| compound | space group | method | ΔH_mix relative to Al2PAs (Pmn21) and Ga2PAs (Pmn21) [meV/atom] |
|---|---|---|---|
| AlGa3P2As2 | Pm, no. 6 | DFT (LDA) | -0.627 |